## the reaction N2H4* → NH2NH* + H* on Ir(111) precovered with 7.8 Cl per nm², 1.03 nm² cell
harmonic transition-state theory on RPBE//rev-vdW-DF2 results
remark: the barrier may be too high, as the path starts above the reactants' lowest state; the layer rearranges into a higher form than its reference, and a lower one may exist; the search may have missed a lower arrangement of the layer; any barrier to entering the layer is left out
log₁₀ of the reaction probability per gas-surface collision at 300 °C, without blocking by the layer: -11.3

## reaction HI* → H* + I* on Ru(0001) precovered with 1.3 cod per nm², 1.59 nm² cell, cod: 1,5-cyclooctadiene
harmonic transition-state theory on r2SCAN+rVV10//rev-vdW-DF2 results
remark: the same calculation in rev-vdW-DF2 missed its lab check on clean surfaces' barriers; any barrier to entering the layer is left out; the saddle is mainly another motion than the bond's breaking
log₁₀ of the reaction probability per gas-surface collision at 300 °C, without blocking by the layer: 0.0

## MoO₂I₂(ads) → MoOI₂(ads) + O(ads) on Mo(110) at a Zn precoverage of 14.3 nm⁻², lateral cell area: 1.12 nm²
harmonic transition-state theory on rev-vdW-DF2 results
remark: this method missed its lab check on clean surfaces' barriers; DFT didn't follow the whole path; may be too fast, as any rise to the separated fragments isn't counted
reactive sticking coefficient at 300 °C (log10): -2.2

## dissociation of SiH₂Cl₂* into SiHCl₂* and H* on the Si-terminated C54 TiSi₂(111) surface precovered with 15.4 F atoms/nm², lateral cell area: 1.36 nm²
harmonic transition-state theory on rev-vdW-DF2 results
remark: this method missed its lab check on clean surfaces' barriers; the layer has a lower arrangement that the search missed; the surface itself rearranges; counts from the reactant's rearranged layer; may include a further rebuilding of the surface; may be too fast, as any rise to the separated fragments isn't counted
log₁₀ of the reaction probability per gas-surface collision at 300 °C, without blocking by the layer: -13.5